crystal	symmetry	system	theory	remark	result
Tl2Ba5Mn5(SO4)12(1-11) surface	P1	-	r2SCAN+U	may be polar	surface energy 0.50 J/m²
ScTi2NbN4	Cmmm	interstitial H atom (H_i)	r²SCAN	in a cell of 16 atoms	binding energy of one added H atom -1.93 eV; volume that one added H atom takes up 4.6 Å³
Sn9Sb6OSe2	P1	-	r²SCAN	-	volume 30.4 Å³ per atom
MgZnAl2GeTe3	Pc	-	a calculation of effective masses (r2SCAN on HSE06's structure, without spin-orbit coupling)	-	electron mass in the lightest direction 0.29 mₑ; electron mass in the heaviest direction 0.52 mₑ; density-of-states mass of the electrons 0.58 mₑ; electrons' distance to the next band at their edge 0.22 eV; electrons' least distance to the next band, among the states near their edge 0.01 eV; distance from the electrons' edge to the other spin's 0.00 eV